DFT results

According to DFT (PBEsol), Se substituting for As in K2GeAs2 in C2/c (1 in 12) has a net μ_spin per cell of 0.920 μ_B and a largest local spin magnetic moment μ_spin of 0.155 μ_B. According to DFT (PBE), Cu substituting for Co in PtCoO2 in R-3m (25% Cu) (remark: doubtful) has a net μ_spin per cell of 1.514 μ_B. According to DFT (PBE), Sn on the Al site (site 2 of 3) in tohdite (HAl5O8) (1-in-10 replacement) (remark: doubtful) has a net μ_spin per cell of 0.125 μ_B and a largest local spin magnetic moment μ_spin of 0.020 μ_B. According to DFT (PBE), a neutral Si vacancy defect (site 2 of 2) in alpha-Si3N4 (28-site supercell) has a net μ_spin per cell of 4 μ_B and a largest local spin magnetic moment μ_spin of 0.952 μ_B. At the AM05 level, a neutral P vacancy in AlGaNP in R3m (28-atom cell) (remark: doubtful) shows a net μ_spin per cell of 0.926 μ_B. At the DFT (LDA) level, V substituting for Mn in MnPS3 in C2/m (1 in 6) shows a net μ_spin per cell of 2 μ_B and a largest local spin magnetic moment μ_spin of 3.996 μ_B. According to DFT (PBEsol), Sb on the Te site in rhombohedral CdHgSTe in R3m (1-in-7 replacement) (remark: doubtful) has a net μ_spin per cell of 0.241 μ_B and a largest local spin magnetic moment μ_spin of 0.039 μ_B. According to DFT (PBE), a neutral Pd vacancy in CsKPdBr4 in Pmmm (28-atom cell) has a net μ_spin per cell of 2 μ_B and a largest local spin magnetic moment μ_spin of 0.391 μ_B. At the DFT (PBEsol) level, Ge on the As site (site 1 of 2) in rhombohedral Ga2PAs in R3m (1-in-8 replacement) (remark: doubtful: the moment doesn't fit the electron count, so bands are partly filled on this k-mesh) shows a net μ_spin per cell of 0.522 μ_B and a largest local spin magnetic moment μ_spin of 0.084 μ_B. According to DFT (PBE), Sb on the S site in orthorhombic CsCNS in Pnma (12.5% Sb substitution) has a net μ_spin per cell of 1 μ_B and a largest local spin magnetic moment μ_spin of 0.107 μ_B. At the DFT (r2SCAN) level, a neutral In vacancy (site 3 of 4) in In4GaAlN6 in P3m1 (36-atom cell) shows a net μ_spin per cell of 3 μ_B and a largest local spin magnetic moment μ_spin of 0.519 μ_B. According to DFT (PBE), S substituting for As in a sheet of Zn2AsBr (1 in 9) (remark: doubtful) has a net μ_spin per cell of 0.500 μ_B and a largest local spin magnetic moment μ_spin of 0.074 μ_B. At the DFT (r2SCAN) level, Zn substituting for In in ScInSi2O7 in C2 (1 in 4) shows a net μ_spin per cell of 1 μ_B and a largest local spin magnetic moment μ_spin of 0.134 μ_B. According to DFT (PBE), a neutral Cl vacancy defect (5-fold site) in Li6VCl8 Suzuki phase (30-site supercell) has a net μ_spin per cell of 7 μ_B and a largest local spin magnetic moment μ_spin of 3.748 μ_B. According to AM05, a neutral Cr vacancy defect in rhombohedral NaCrSe2 in R-3m (28-site supercell) (remark: doubtful: the moment doesn't fit the electron count, so bands are partly filled on this k-mesh) has a net μ_spin per cell of 15.13 μ_B and a largest local spin magnetic moment μ_spin of 2.822 μ_B. At the PBE+D3(BJ) level, a neutral Cl vacancy defect in trigonal ZrPCl in P3m1 (+0.8% biaxial strain in the (0001) plane, 27-atom supercell) (remark: doubtful) shows a net μ_spin per cell of 0.923 μ_B.